Simulation summary

optPBE-vdW predicts that Sb4CuNiC2S4 (Cm) (remark: doubtful: it includes the strain energy of another functional's geometry) has a Sb2CuCS2–Sb2NiCS2 mixing energy (P3m1 endmembers as reference) of -2.036 meV atom⁻¹.